Computed values

the reaction RhH(PF3)2* → RhH(PF3)* + PF3* on Si-terminated MnP-type RhSi(011) (axes b < a < c)
functional: harmonic transition-state theory on optB88-vdW//rev-vdW-DF2
remark: the same calculation in rev-vdW-DF2 missed its lab check on barriers
log10(k1/s⁻¹), forward step, T = 200 °C: -0.1
log10(k1/s⁻¹), forward step, T = 300 °C: 2.2
log10(k1/s⁻¹), forward step, T = 400 °C: 3.8
base-10 logarithm of the per-site reverse rate constant in s⁻¹ at 300 °C and unit coverages: 4.4

HI* + Cl* → HCl* + I* on Co(0001)
functional: harmonic transition-state theory on optB88-vdW//rev-vdW-DF2
remark: the same calculation in rev-vdW-DF2 missed its lab check on barriers
log10 k_fwd (s⁻¹ per site, unit coverages) at 200 °C: 12.3
log10 k_fwd (s⁻¹ per site, unit coverages) at 300 °C: 12.3
log10 k_fwd (s⁻¹ per site, unit coverages) at 400 °C: 12.3
base-10 logarithm of the per-site reverse rate constant in s⁻¹ at 300 °C and unit coverages: 8.7

the reaction cyclo[CCCHCHCHCH]* → cyclo[CCCCHCHCH]* + H* on Mo(321)
functional: harmonic transition-state theory on RPBE//rev-vdW-DF2
log10(k1/s⁻¹), forward step, T = 200 °C: 4.2
log10(k1/s⁻¹), forward step, T = 300 °C: 5.7
log10(k1/s⁻¹), forward step, T = 400 °C: 6.8
base-10 logarithm of the per-site reverse rate constant in s⁻¹ at 300 °C and unit coverages: 4.4

Al(C2H5)3F* + TiF3* → Al(C2H5)2F* + Ti(C2H5)F3* step on the (110) surface of Al3Ti with Al termination
functional: harmonic transition-state theory on r2SCAN+rVV10//rev-vdW-DF2
remark: the same calculation in rev-vdW-DF2 missed its lab check on barriers; may include the slab's own magnetism; no saddle was found on the path
log10 k_fwd (s⁻¹ per site, unit coverages) at 200 °C: 10.3
log10 k_fwd (s⁻¹ per site, unit coverages) at 300 °C: 10.7
log10 k_fwd (s⁻¹ per site, unit coverages) at 400 °C: 11.0

SiF3N(CH3)2* → N(CH3)2* + SiF3* on Si-terminated IrSi(011) (b < a < c)
functional: harmonic transition-state theory on rev-vdW-DF2
remark: this method missed its lab check on barriers
log10(k1/s⁻¹), forward step, T = 200 °C: 9.8
log10(k1/s⁻¹), forward step, T = 300 °C: 10.2
log10(k1/s⁻¹), forward step, T = 400 °C: 10.5
base-10 logarithm of the per-site reverse rate constant in s⁻¹ at 300 °C and unit coverages: 1.5
base-10 logarithm of the reactive sticking coefficient at 300 °C: -0.3

the reaction SiCl* → Cl* + Si* on Rh(211)
functional: harmonic transition-state theory on RPBE//rev-vdW-DF2
log10(k1/s⁻¹), forward step, T = 200 °C: 5.3
log10(k1/s⁻¹), forward step, T = 300 °C: 6.6
log10(k1/s⁻¹), forward step, T = 400 °C: 7.4
base-10 logarithm of the per-site reverse rate constant in s⁻¹ at 300 °C and unit coverages: 4.3

reaction tmm* → CH2C(CH)CH2* + H* on Ru(10-15), tmm: trimethylenemethane
functional: harmonic transition-state theory on rev-vdW-DF2
remark: this method missed its lab check on barriers
log10(k1/s⁻¹), forward step, T = 200 °C: 8.3
log10(k1/s⁻¹), forward step, T = 300 °C: 9.2
log10(k1/s⁻¹), forward step, T = 400 °C: 9.8
base-10 logarithm of the per-site reverse rate constant in s⁻¹ at 300 °C and unit coverages: 4.6

H loss from adsorbed CH2CHCCH to give CH2CHCC* and H* on β-Mo2N(001) with Mo/N termination
functional: harmonic transition-state theory on rev-vdW-DF2
remark: this method missed its lab check on barriers; the program warned about an electronic state
log10(k1/s⁻¹), forward step, T = 200 °C: 9.4
log10(k1/s⁻¹), forward step, T = 300 °C: 10.0
log10(k1/s⁻¹), forward step, T = 400 °C: 10.5
base-10 logarithm of the per-site reverse rate constant in s⁻¹ at 300 °C and unit coverages: 8.4
base-10 logarithm of the reactive sticking coefficient at 300 °C: 0.0

the reaction CCH2CH2CHCCH2CHC* → CCH2CH2CCCH2CHC* + H* on Ir(211)
functional: harmonic transition-state theory on RPBE//rev-vdW-DF2
log10(k1/s⁻¹), forward step, T = 200 °C: -1.3
log10(k1/s⁻¹), forward step, T = 300 °C: 1.2
log10(k1/s⁻¹), forward step, T = 400 °C: 2.9
base-10 logarithm of the per-site reverse rate constant in s⁻¹ at 300 °C and unit coverages: -7.4

reaction TiCpCl3* + H* → TiCl3* + CpH* on Al-terminated γ-TiAl(110)
functional: harmonic transition-state theory on RPBE//rev-vdW-DF2
remark: may include the slab's own magnetism; the path may rise further; only an estimate, as no saddle converged
log10 k_fwd (s⁻¹ per site, unit coverages) at 200 °C: -1.8
log10 k_fwd (s⁻¹ per site, unit coverages) at 300 °C: 0.6
log10 k_fwd (s⁻¹ per site, unit coverages) at 400 °C: 2.3
base-10 logarithm of the per-site reverse rate constant in s⁻¹ at 300 °C and unit coverages: 6.7

splitting of surface-bound Ta(HCl)(NH2)Cl2 into surface-bound Ta(NH2)Cl2 and HCl on the nitrogen-terminated (10-11) face of the epsilon phase of TaN
functional: harmonic transition-state theory on r2SCAN+rVV10//rev-vdW-DF2
remark: the same calculation in rev-vdW-DF2 missed its lab check on barriers; a reactant or product has no intact minimum
log10(k1/s⁻¹), forward step, T = 200 °C: 11.3
log10(k1/s⁻¹), forward step, T = 300 °C: 11.6
log10(k1/s⁻¹), forward step, T = 400 °C: 11.9

reaction MoCp2* → Mo(cyclo[CCHCHCHCH])(Cp)* + H* on Si-terminated Mo3Si(110)
functional: harmonic transition-state theory on r2SCAN+rVV10//rev-vdW-DF2
remark: the same calculation in rev-vdW-DF2 missed its lab check on barriers
log10(k1/s⁻¹), forward step, T = 200 °C: 9.7
log10(k1/s⁻¹), forward step, T = 300 °C: 10.4
log10(k1/s⁻¹), forward step, T = 400 °C: 10.9
base-10 logarithm of the per-site reverse rate constant in s⁻¹ at 300 °C and unit coverages: 2.6